the Ru4VHf5 (110) surface (P4/mmm, #123) (4.5 Å film) was studied in PBEsol+DMFT (remark: not the ground state), where its theoretical band gap equals 0.00 eV.
The point defect Ge_P in Ag2SrBaP2 (P-3m1, #164) (1 in 8) was studied in HSE (remark: doubtful), where its net spin moment of the cell equals 0.000 μB and its largest spin moment on one atom equals 0.000 μB.
Within GGA-PBEsol, the (100) surface of Ba2ThAg2Se5 (C2/m) (19.0 Å film) is found to have a surface energy of 0.46 J/m2.
MoNb3Ta (P-1, #2) was studied in HSE, where its theoretical band gap equals 0.00 eV.
Within r²SCAN+rVV10, MoNbSi (Pnma, #62) is found to have a formation energy of -0.54 eV/atom.
A sheet of AuPS2 (Pm) (2 layers) was studied in rev-vdW-DF2 (remark: doubtful), where its electron affinity equals 4.30 eV.
the InPd2 (110) surface (C2/m, #12) (14.7 Å film) was studied in GGA-PBEsol, where its surface energy equals 1.59 J/m2.
Within AM05, the BiNbZr2 (110) surface (P4/mmm, #123) (7.8 Å film) is found to have a work function of 3.68 eV.
The point defect Sc_Ir in CuAu-type IrNb (1 in 16) was studied in GGA-PBEsol, where its density of states within about 0.4 eV of the Fermi level equals 0.765 states/eV per atom.
A neutral N interstitial in IrCu2Al3 (P4/mmm) (24-atom cell) was studied in rVV10, where its density of states within about 0.4 eV of the Fermi level equals 0.285 states/eV per atom.
ordered TaW1.5Mo1.5 (Pmm2, #25) was studied in r²SCAN, where its lattice constant a equals 3.190 Å, its lattice constant b equals 4.505 Å and its lattice constant c equals 9.041 Å.
The point defect Cu_Pt (site 1 of 2) in AuPdPt2Ba6 (R3, #146) (1 in 6) was studied in r²SCAN, where its lattice constant a equals 7.935 Å, its lattice constant c equals 22.44 Å, its mean distance from the doped site to its 6 nearest neighbours equals 3.291 Å and its change in volume per atom equals 0.744 %.